| Formula | Symmetry | Case | Method | Remark | Result |
|---|---|---|---|---|---|
| gas-phase formation of Hf(C₂H₅)I₃ and Zn(C₂H₅)I from HfI₄ and Zn(C₂H₅)₂ via ligand exchange | - | - | ωB97X-D3(BJ) | - | ΔS_rxn at 298 K and 1 bar 18.3 J/(mol K); ZPE correction to ΔH_rxn -1.6 kJ/mol |
| gaseous GeEt3 | - | name: triethylgermanium | G0W0@ωB97X-D3(BJ)//ωB97X-D3(BJ) | not checked against measurements | electron binding energy of occupied level 13, numbered downward from the highest with degenerate levels taken together 16.2 eV; electron binding energy of occupied level 14, numbered downward from the highest with degenerate levels taken together 20.0 eV; electron binding energy of occupied level 15, numbered downward from the highest with degenerate levels taken together 20.5 eV; electron binding energy of occupied level 16, numbered downward from the highest with degenerate levels taken together 23.8 eV; electron binding energy of occupied level 17, numbered downward from the highest with degenerate levels taken together 24.2 eV |
| titanium(IV) carbide (TiC) | Fm3̄m | vacancy-mediated Ir diffusion, occupying the C lattice site, associated with a missing C atom | r2SCAN | not checked against measurements | solute–vacancy binding energy (positive = attractive) 0.58 eV |
| boron nitride (BN) | F4̄3m | antisite B on the N sublattice, charge +1, spin 1/2, about Cs symmetry, nucleus: B with 3 N at 1.52 to 1.58 Å and 1 B at 1.61 Å, 1.61 Å from the atom with the most spin, mean of 2 alike | HSE06 | the ground state is unsure | nuclear quadrupole coupling constant of ¹¹B -1.46 MHz; EFG asymmetry parameter η 0.47; spin density integrated over the atom's Voronoi cell 0.044 electrons; atomic s spin population ρs (PAW sphere) 0.003 electrons; integrated p spin density inside the atomic PAW sphere 0.029 electrons |
| the aqueous cleavage of the Si-Si bond of SiH(OH)-Si on an edge of a ten-atom cage cut from silicon and capped with H, as on a (100) face (a cluster model of silicon) by water (helped by H3PO4) | - | 3 further explicit waters, etchant at 1 mol/L, an alternative to the lowest path found, direct path with no adduct | ωB97M-V/SMD//B3LYP-D4 | this method missed its lab check | Gibbs energy of activation at 25 °C taken as the largest increase from the reactants or any preceding minimum 98.4 kJ/mol |
| amorphous gallium-zinc oxide (5:1 Ga:Zn) | - | O atom (neighbours Ga at 1.91 Å (which has 4 O), Ga at 1.92 Å (4 O), Ga at 1.95 Å (5 O); 1.63 Å from the defect) at an O vacancy (charge +2; the missing O was bonded to 2 Ga and 1 Zn; nearest metals Ga at 1.8 Å, Zn at 2.4 Å, Ga at 2.5 Å, Ga at 3.2 Å and Ga at 3.5 Å) | r2SCAN | such values missed their lab check; a learned potential made the glass | nuclear quadrupole coupling constant C_Q of ¹⁷O 5.97 MHz; EFG asymmetry parameter η 0.07 |
| adsorbate-free Pd(111) surface | - | ordered monolayer of the carboxylic acid C7H6O2 (R-COOH → RCOO* + ½ H2, R = phenyl) | BEEF-vdW on rev-vdW-DF2 geometries | not checked against measurements; r2SCAN+rVV10's magnetism here may be an artefact; a small difference, which magnifies errors | differential reaction energy per molecule from 3.81 to 4.36 molecules/nm² (negative = favorable) 0.3 eV |
| titanium(III) nitride (TiN) | Fm3̄m | free-standing [111] NW (diameter 1.26 nm), modeled as a periodic Ti₄₈N₄₈ cell of 96 atoms | PBEsol on rescaled r2SCAN geometries | this method missed its lab check on elements' work functions | workfunction ϕ 3.20 eV |